Computed values

| formula | space group | system | method | result |
|---|---|---|---|---|
| ZrPt2 | Pnma | (001) surface | the study of adsorption in HSE06+D4 (starting from r2SCAN's structures) | adsorption energy of OH by HSE06+D4 -1.96 eV |
| rhombohedral AlScAc₂O₆ | R-3, #148 | - | r2SCAN meta-GGA | density 8.20 g/cm³; energy above competing phases 3 meV/atom; cohesive energy 6.88 eV/atom |
| monoclinic ordered In₀.₅Ga₁.₅S₃ | Pc, #7 | - | r2SCAN+rVV10 | density 3.78 g/cm³; energy above competing phases 25 meV/atom; cohesive energy 3.80 eV/atom |
| tetragonal W₂Tl₆TeO₁₈ | P4₂/mnm, #136 | - | HSE06 hybrid DFT | calculated band gap 1.8 eV |